r²SCAN+rVV10 gives R-3c AlF3(01-12) on Im-3m W(100) (remark: an idealized interface; this method failed its lab check) an inverse interface capacitance with both electronic and lattice screening of -6.9 m²/F and a relaxed-ion equivalent oxide thickness change ΔEOT of -2.4 Å. r²SCAN+rVV10 predicts that Fd-3m La2Hf2O7(110) on Fm-3m Au(111) (remark: an idealized interface; this method failed its lab check) has an inverse interface capacitance with both electronic and lattice screening of 3.8 m²/F and a relaxed-ion equivalent oxide thickness change ΔEOT of 1.3 Å.